Computed values

Formula & Symmetry & Method & Average volume per atom [Å3/atom] \\
\hline
Ru2SnSe4 & Pc, no. 7 & r2SCAN+rVV10 & 19 \\